| crystal | symmetry | method | result |
|---|---|---|---|
| YMg9Pd3 | No. 12 | r2SCAN | Vzz(Y) 1.54 ×10²¹ V/m²; (Vxx − Vyy)/Vzz at the Y site 0.00 |
| C10H18FN7STe | No. 2 | r²SCAN+rVV10 | Vzz(Te) 69.2 ×10²¹ V/m²; (Vxx − Vyy)/Vzz at the Te site 0.88; Vzz(S) -20.7 ×10²¹ V/m²; (Vxx − Vyy)/Vzz at the S site 0.26; absolute value of eQV_zz/h at the sulfur nucleus 34.8 MHz; highest S NQR frequency 17.6 MHz |
| ScZr2NiCu2Ga3 | Amm2 | r2SCAN | Vzz(Sc) -2.94 ×10²¹ V/m²; (Vxx − Vyy)/Vzz at the Sc site 0.05; absolute value of eQV_zz/h at the scandium nucleus 15.6 MHz; highest Sc NQR frequency 3.35 MHz; Vzz(Zr) -5.84 ×10²¹ V/m²; (Vxx − Vyy)/Vzz at the Zr site 0.37 |
| La2CuZn3 | No. 69 | r2SCAN | Vzz(Cu) 7.48 ×10²¹ V/m²; (Vxx − Vyy)/Vzz at the Cu site 0.07; absolute value of eQV_zz/h at the copper nucleus 39.8 MHz; highest Cu NQR frequency 19.9 MHz |